Task: estimate the r2SCAN meta-GGA result for Co3Si6H in P-3m1.
Answer: formation energy -0.29 eV per atom

Q: What does r2SCAN+rVV10 give for Au(111) on In2O3(01−12) (corundum structure)?
A: The spacing is 2.27 Å.

Q: What does r2SCAN+rVV10 give for a ZnTe(111)B/CsO(010) junction?
A: The work of separation is 0.752 J/m², the shortest distance across is 1.88 Å and the interface dipole is 1.97 eV.

Task: estimate the r2SCAN meta-GGA result for ZrAl3 in No. 194.
Answer: density 4.16 g/cm³, energy above competing phases 91 meV/atom, cohesive energy 4.55 eV/atom and states at Fermi level 0.31 per eV per atom
Experiment gives ZrAl3 (tetragonal, I4/mmm) a density of 4.1 g/cm³.

Task: estimate the r2SCAN+rVV10 result for F-43m CdS(110) on Pnnm InS(010).
Answer: work of separation 0.803 J/m², shortest distance across 2.46 Å and interface dipole -0.946 eV

Q: What does r2SCAN+rVV10 with HSE06 band edges give for Al(111) on top of Si2CN4(100) (remark: this method failed a lab check: a barrier's change between two metals on one substrate)?
A: The electron barrier is 2.83 eV and the hole barrier is 2.94 eV.

Q: What does r2SCAN+rVV10 give for Fm-3m Pt(100) on I-43d Y2C3(100)?
A: The work of separation is 4.47 J/m², the shortest distance across is 1.93 Å and the contact potential is 2.93 eV.

Task: estimate the r2SCAN with HSE06 band edges result for La/InAlAs2(001) (remark: this method failed a lab check: a barrier's change between two contacts on one III–V crystal; this method failed a lab check: a barrier's change between two nitrides or other such compounds on Si or Ge).
Answer: electron barrier -0.00659 eV and hole barrier 1.37 eV

Task: estimate the r2SCAN+rVV10 result for Fm-3m LiCl(100) on Fm-3m SrO(100).
Answer: work of separation 0.742 J/m², shortest distance across 2.31 Å and interface dipole 2.72 eV

Task: estimate the r2SCAN meta-GGA result for the IrPd/a-HfO2 interface (remark: a learned potential made the glass; this method failed a lab check: effective work function on HfO₂).
Answer: effective work function 4.74 eV

Task: estimate the r2SCAN+rVV10 with HSE06 band edges result for orthorhombic BiVO4(010) covered by NaMgF3(010).
Answer: valence offset (film less substrate) -2.02 eV and conduction offset (film less substrate) 4.03 eV

Task: estimate the r2SCAN+rVV10 result for a Ti3Al(10-10)/MgI2(0001) junction (remark: this method failed a lab check: work of separation).
Answer: work of separation 0.479 J/m²

Task: estimate the r2SCAN meta-GGA result for the (112) facet of TiIr5Si in No. 123.
Answer: work function 5.09 eV

Task: estimate the r2SCAN+rVV10 result for a Pt(100)/cubic PbTiO3(100) junction.
Answer: shortest distance across 2.12 Å and interface dipole 1.61 eV

Q: What does r2SCAN meta-GGA give for C16 Zr2Ni in I4/mcm?
A: The magnetic moment is 0.00 μB per atom.

Task: estimate the r2SCAN+rVV10 result for Fm-3m Al(100) on Pm-3m YMg(100).
Answer: work of separation 2.32 J/m², shortest distance across 2.83 Å and contact potential 1.36 eV